DFT results

At the r2SCAN+SOC level, hole transport in Nb3S5 in P1, no. 1 (remark: The undoped crystal's own electrons and holes change the coefficient by 10 μV/K or more up to 10²⁰ per cm³ at 300 K, up to 10²⁰ at 600 K and up to 10²⁰ at 900 K, and the second set's often at heavier doping and lower temperature too. Those values hang on the overlap, and on giving electrons and holes the same relaxation time. r2SCAN can close a real gap. HSE06 gives these bands no gap) shows a Seebeck coefficient at 600 K (doping 1e+18 per cm³) of 65 μV/K, a Seebeck coefficient at 600 K (doping 1e+19 per cm³) of 65 μV/K, a Seebeck coefficient at 600 K (doping 1e+20 per cm³) of 71 μV/K and a Seebeck coefficient at 600 K (doping 1e+21 per cm³) of 41 μV/K.
At the HSE06+SOC level, electron carriers in CuCaN in P4_2/mmc, no. 131 shows a Seebeck coefficient at 600 K (doping 1e+18 per cm³) of -623 μV/K, a Seebeck coefficient at 600 K (doping 1e+19 per cm³) of -425 μV/K, a Seebeck coefficient at 600 K (doping 1e+20 per cm³) of -230 μV/K and a Seebeck coefficient at 600 K (doping 1e+21 per cm³) of -60 μV/K.
According to r2SCAN+SOC, hole transport in ZrCuBiS4 in Imma, no. 74 (remark: The undoped crystal's own electrons and holes change the coefficient by 10 μV/K or more up to 10¹⁹ per cm³ at 600 K and up to 10²⁰ at 900 K, and the second set's often at heavier doping and lower temperature too. Those values, of which some even have their sign reversed, hang on the gap, and on giving electrons and holes the same relaxation time. r2SCAN usually makes a gap too narrow. HSE06 gives these bands a gap of 0.87 eV) has a Seebeck coefficient at 600 K (doping 1e+18 per cm³) of 147 μV/K, a Seebeck coefficient at 600 K (doping 1e+19 per cm³) of 386 μV/K, a Seebeck coefficient at 600 K (doping 1e+20 per cm³) of 218 μV/K and a Seebeck coefficient at 600 K (doping 1e+21 per cm³) of 80 μV/K.
At the r2SCAN+SOC level, electrons in KCa4(BO3)3 in Ama2 shows a Seebeck coefficient at 600 K (doping 1e+18 per cm³) of -515 μV/K, a Seebeck coefficient at 600 K (doping 1e+19 per cm³) of -319 μV/K, a Seebeck coefficient at 600 K (doping 1e+20 per cm³) of -147 μV/K and a Seebeck coefficient at 600 K (doping 1e+21 per cm³) of -64 μV/K.
According to HSE06+SOC, holes in Bi2ZnO4 in C2/m has a Seebeck coefficient at 600 K (doping 1e+18 per cm³) of 615 μV/K, a Seebeck coefficient at 600 K (doping 1e+19 per cm³) of 418 μV/K, a Seebeck coefficient at 600 K (doping 1e+20 per cm³) of 232 μV/K and a Seebeck coefficient at 600 K (doping 1e+21 per cm³) of 112 μV/K.
At the HSE06+SOC level, electron carriers in AuKSe in Cmcm, no. 63 shows a Seebeck coefficient at 600 K (doping 1e+18 per cm³) of -538 μV/K, a Seebeck coefficient at 600 K (doping 1e+19 per cm³) of -341 μV/K, a Seebeck coefficient at 600 K (doping 1e+20 per cm³) of -160 μV/K and a Seebeck coefficient at 600 K (doping 1e+21 per cm³) of -71 μV/K.
According to r2SCAN+SOC, electron carriers in monoclinic Cu2SiS3 has a Seebeck coefficient at 600 K (doping 1e+18 per cm³) of -557 μV/K, a Seebeck coefficient at 600 K (doping 1e+19 per cm³) of -368 μV/K, a Seebeck coefficient at 600 K (doping 1e+20 per cm³) of -224 μV/K and a Seebeck coefficient at 600 K (doping 1e+21 per cm³) of -122 μV/K.
At the r2SCAN+SOC level, electron carriers in PtK2 in Fm-3m, no. 225 (remark: The undoped crystal's own electrons and holes change the coefficient by 10 μV/K or more up to 10¹⁸ per cm³ at 900 K, and the second set's often at heavier doping and lower temperature too. Those values hang on the gap, and on giving electrons and holes the same relaxation time. HSE06 gives these bands a gap of 1.79 eV) shows a Seebeck coefficient at 600 K (doping 1e+18 per cm³) of -619 μV/K, a Seebeck coefficient at 600 K (doping 1e+19 per cm³) of -421 μV/K, a Seebeck coefficient at 600 K (doping 1e+20 per cm³) of -230 μV/K and a Seebeck coefficient at 600 K (doping 1e+21 per cm³) of -86 μV/K.
At the HSE06+SOC level, hole transport in Be2CaP2 in P-3m1, no. 164 shows a Seebeck coefficient at 600 K (doping 1e+18 per cm³) of 532 μV/K, a Seebeck coefficient at 600 K (doping 1e+19 per cm³) of 336 μV/K, a Seebeck coefficient at 600 K (doping 1e+20 per cm³) of 157 μV/K and a Seebeck coefficient at 600 K (doping 1e+21 per cm³) of 53 μV/K.
At the HSE06+SOC level, electron carriers in Pt2AgS4 in P2/m, no. 10 shows a Seebeck coefficient at 600 K (doping 1e+18 per cm³) of -557 μV/K, a Seebeck coefficient at 600 K (doping 1e+19 per cm³) of -361 μV/K, a Seebeck coefficient at 600 K (doping 1e+20 per cm³) of -181 μV/K and a Seebeck coefficient at 600 K (doping 1e+21 per cm³) of -70 μV/K.
According to r2SCAN+SOC, hole transport in InSe3 in P1, no. 1 (remark: The undoped crystal's own electrons and holes change the coefficient by 10 μV/K or more up to 10¹⁹ per cm³ at 900 K, and the second set's often at heavier doping and lower temperature too. Those values, of which some even have their sign reversed, hang on the gap, and on giving electrons and holes the same relaxation time. r2SCAN usually makes a gap too narrow. HSE06 gives these bands a gap of 1.40 eV) has a Seebeck coefficient at 600 K (doping 1e+18 per cm³) of 697 μV/K, a Seebeck coefficient at 600 K (doping 1e+19 per cm³) of 503 μV/K, a Seebeck coefficient at 600 K (doping 1e+20 per cm³) of 306 μV/K and a Seebeck coefficient at 600 K (doping 1e+21 per cm³) of 122 μV/K.
At the HSE06+SOC level, electron carriers in strontium gallate (SrGa2O4) in P2_1/c, no. 14 shows a Seebeck coefficient at 600 K (doping 1e+18 per cm³) of -456 μV/K, a Seebeck coefficient at 600 K (doping 1e+19 per cm³) of -262 μV/K and a Seebeck coefficient at 600 K (doping 1e+20 per cm³) of -99 μV/K.
According to r2SCAN+SOC, electron carriers in C6H6CdN4O4 in P-1, no. 2 (remark: The electrons are so heavy that they may hop rather than move in bands, which the calculation assumes) has a Seebeck coefficient at 600 K (doping 1e+18 per cm³) of -730 μV/K, a Seebeck coefficient at 600 K (doping 1e+19 per cm³) of -532 μV/K, a Seebeck coefficient at 600 K (doping 1e+20 per cm³) of -333 μV/K and a Seebeck coefficient at 600 K (doping 1e+21 per cm³) of -128 μV/K.
According to HSE06+SOC, hole transport in PbFCl-type bismuth oxide bromide has a Seebeck coefficient at 600 K (doping 1e+18 per cm³) of 764 μV/K, a Seebeck coefficient at 600 K (doping 1e+19 per cm³) of 566 μV/K, a Seebeck coefficient at 600 K (doping 1e+20 per cm³) of 369 μV/K and a Seebeck coefficient at 600 K (doping 1e+21 per cm³) of 186 μV/K.
According to r2SCAN+SOC, holes in SnBS3 in P21/c has a Seebeck coefficient at 600 K (doping 1e+18 per cm³) of 745 μV/K, a Seebeck coefficient at 600 K (doping 1e+19 per cm³) of 547 μV/K, a Seebeck coefficient at 600 K (doping 1e+20 per cm³) of 349 μV/K and a Seebeck coefficient at 600 K (doping 1e+21 per cm³) of 156 μV/K.
According to r2SCAN+SOC, electrons in Sr3WO6 in P21/c has a Seebeck coefficient at 600 K (doping 1e+18 per cm³) of -671 μV/K, a Seebeck coefficient at 600 K (doping 1e+19 per cm³) of -474 μV/K, a Seebeck coefficient at 600 K (doping 1e+20 per cm³) of -285 μV/K and a Seebeck coefficient at 600 K (doping 1e+21 per cm³) of -131 μV/K.
At the r2SCAN+SOC level, electron carriers in MgNaBO3 in C2/c, no. 15 shows a Seebeck coefficient at 600 K (doping 1e+18 per cm³) of -489 μV/K, a Seebeck coefficient at 600 K (doping 1e+19 per cm³) of -294 μV/K and a Seebeck coefficient at 600 K (doping 1e+20 per cm³) of -121 μV/K.
At the HSE06+SOC level, hole transport in WTiCaO6 in P-31c, no. 163 shows a Seebeck coefficient at 600 K (doping 1e+18 per cm³) of 810 μV/K, a Seebeck coefficient at 600 K (doping 1e+19 per cm³) of 612 μV/K, a Seebeck coefficient at 600 K (doping 1e+20 per cm³) of 414 μV/K and a Seebeck coefficient at 600 K (doping 1e+21 per cm³) of 219 μV/K.
According to HSE06+SOC, hole transport in SnTi3O8 in Immm, no. 71 has a Seebeck coefficient at 600 K (doping 1e+18 per cm³) of 662 μV/K, a Seebeck coefficient at 600 K (doping 1e+19 per cm³) of 464 μV/K, a Seebeck coefficient at 600 K (doping 1e+20 per cm³) of 270 μV/K and a Seebeck coefficient at 600 K (doping 1e+21 per cm³) of 101 μV/K.
At the r2SCAN+SOC level, electron carriers in beta-diantimony tetroxide in C2/c, no. 15 shows a Seebeck coefficient at 600 K (doping 1e+18 per cm³) of -616 μV/K, a Seebeck coefficient at 600 K (doping 1e+19 per cm³) of -418 μV/K, a Seebeck coefficient at 600 K (doping 1e+20 per cm³) of -224 μV/K and a Seebeck coefficient at 600 K (doping 1e+21 per cm³) of -64 μV/K.
According to HSE06+SOC, electron carriers in Sn2Te5 in C2/m, no. 12 has a Seebeck coefficient at 600 K (doping 1e+18 per cm³) of -251 μV/K, a Seebeck coefficient at 600 K (doping 1e+19 per cm³) of -250 μV/K, a Seebeck coefficient at 600 K (doping 1e+20 per cm³) of -153 μV/K and a Seebeck coefficient at 600 K (doping 1e+21 per cm³) of -84 μV/K.
At the HSE06+SOC level, hole transport in ScBiSe3 in R3m, no. 160 shows a Seebeck coefficient at 600 K (doping 1e+18 per cm³) of 482 μV/K, a Seebeck coefficient at 600 K (doping 1e+19 per cm³) of 292 μV/K, a Seebeck coefficient at 600 K (doping 1e+20 per cm³) of 135 μV/K and a Seebeck coefficient at 600 K (doping 1e+21 per cm³) of 41 μV/K.
According to HSE06 hybrid DFT, holes in Ho(OH)3 in P63/m has a Seebeck coefficient at 600 K (doping 1e+18 per cm³) of 634 μV/K, a Seebeck coefficient at 600 K (doping 1e+19 per cm³) of 437 μV/K, a Seebeck coefficient at 600 K (doping 1e+20 per cm³) of 248 μV/K and a Seebeck coefficient at 600 K (doping 1e+21 per cm³) of 115 μV/K.
At the HSE06+SOC level, hole transport in ordered CdSn0.5Ge0.5P2 in I-4, no. 82 shows a Seebeck coefficient at 600 K (doping 1e+18 per cm³) of 597 μV/K, a Seebeck coefficient at 600 K (doping 1e+19 per cm³) of 402 μV/K, a Seebeck coefficient at 600 K (doping 1e+20 per cm³) of 224 μV/K and a Seebeck coefficient at 600 K (doping 1e+21 per cm³) of 91 μV/K.